Computed values

| formula | theory | remark | harmonic ΔG_ads at 200 °C, 10 Pa [eV] | harmonic ΔG_ads at 300 °C, 10 Pa [eV] | harmonic ΔG_ads at 400 °C, 10 Pa [eV] |
|---|---|---|---|---|---|
| adsorbed CH₃NCH₂ on N/Ti-terminated TiN(100) | optB88-vdW//rev-vdW-DF2 | the same calculation in rev-vdW-DF2 missed its lab check on binding energies | 0.13 | 0.37 | 0.62 |